First-principles data

compound & case & theory & remark & principal value of A(⁶⁹Ga) closest to zero [MHz] & gallium-69 hyperfine parameter along the principal axis of second-strongest coupling [MHz] & ⁶⁹Ga A-tensor eigenvalue of largest magnitude [MHz] \\
\hline
wurtzite gallium mononitride & Mn replacing Ga neighboring a F interstitial, charge -1, spin 2, about Cs symmetry, nucleus: Ga with 4 N at 1.96 to 2.01 Å and 1 F at 2.04 Å, 3.15 Å from the atom with the most spin, mean of 2 alike & DFT-HSE06 & the isotropic part lacks core polarization & 4.07 & 4.10 & 6.90 \\